DFT results

HSE06 ΔSCF on r²SCAN+rVV10 geometries run on α-cristobalite SiO2(101) with 2.4 OSiMe3 and 2.4 OH per nm², surface Si atom (bonded to O and 2 C, and to F of the adsorbate; 1.4 Å below the adsorbate-free surface's top heavy atom; one of 2 alike) beside reacted ClF3 (split into CH3Cl (with CH3 from the slab, with no bond to the surface), CH3F (with CH3 from the slab, with no bond to the surface) and 2 × F (on Si)), coverage 0.61 per nm² (remark: its lab check passed, but had no case like this; one of several forms of this termination; other products may be lower) finished: Si 2p3/2 XPS peak position on a binding-energy scale zeroed at the adsorbate-free surface's vacuum level and calibrated with one measured line = 106.89 eV, Si 2p3/2 binding energy shift relative to the substrate peak = -0.98 eV
r²SCAN ΔSCF on r²SCAN+rVV10 geometries run on H/Si(100)-(2×1) (1 ML, one H per dimer atom), surface Si atom (bonded to H and 2 Si, and to S of the adsorbate; 0.1 Å above the adsorbate-free surface's top heavy atom) beside reacted COS (inserted into a surface Si-Si bond), surface coverage 0.85 nm⁻² (remark: its lab check passed, but had no case like this; other products may be lower) finished: Si 2p3/2 XPS peak position on a binding-energy scale zeroed at the adsorbate-free surface's vacuum level and calibrated with one measured line = 104.65 eV, Si 2p3/2 binding energy shift relative to the substrate peak = 0.80 eV, Si 2p3/2 XPS shift due to initial-state effects, measured from the substrate's own peak = 0.38 eV, relaxation contribution to the Si 2p3/2 chemical shift with respect to the substrate peak = 0.42 eV